Calculated properties

- FeCo2PtNi4 (Pmmm), Zn substituting for Fe, 1 in 4: GGA-PBEsol energy of substitution -0.08 eV
- rhombohedral ordered Ga$_{0.125}$Al$_{0.875}$As$_{0.5}$Sb$_{0.5}$ (R3): WC calculated gap between the highest occupied and lowest unoccupied levels 0.084 eV
- Rh5NiS8 (I-4m2), neutral Rh vacancy (4-fold site), 28-atom cell, from the pure elements: MACE-MPA-0 (machine-learned potential) formation energy 0.66 eV
- monoclinic ordered Sc$_{2}$S$_{2.5}$Se$_{0.5}$(010) surface (C2/m), 7.4 Å thin film: HSE surface energy σ 0.66 J/m2
- orthorhombic La$_{3}$Co (Pnma): r²SCAN average volume per atom 29.7 Å3/atom
- monoclinic AgBi$_{2}$F$_{8}$(110) surface (C2/m), 10.5 Å thin film: HSE (remark: doubtful: it includes the strain energy of another functional's geometry) surface energy σ 0.23 J/m2
- orthorhombic ordered Sn$_{0.4}$Ge$_{0.6}$Se$_{0.2}$Te$_{0.8}$(010) surface (Imm2), 12.0 Å thin film: HSE electron affinity 3.61 eV
- trigonal NbW$_{2}$(10$\bar{1}$0) surface (P$\bar{3}$m1), 15.6 Å thin film: r²SCAN average nearest-neighbour interatomic distance 2.683 angstrom, slab thickness between the outermost nuclei 14.03 angstrom, minimum distance between any two atoms 2.547 angstrom
- tetragonal Ru$_{6}$CoCuAl$_{8}$ (P4/mmm): GGA-PBEsol a-axis lattice constant 4.170 angstrom, length of lattice vector c 11.89 angstrom
- rhombohedral ordered PbS$_{0.6}$Te$_{0.4}$ (R$\bar{3}$m): HSE (remark: doubtful) CBM effective mass 0.17 mₑ
- rhombohedral Ca$_{4}$RhAu$_{3}$(10$\bar{1}$0) surface (R$\bar{3}$m), 4.3 Å thin film: r²SCAN electron work function 2.64 eV
- tetragonal ordered SnSi$_{1.5}$Ge$_{1.5}$C(100) surface (I$\bar{4}$m2), 7.5 Å thin film: vdW-DF3-opt1 calculated bandgap energy 0.00 eV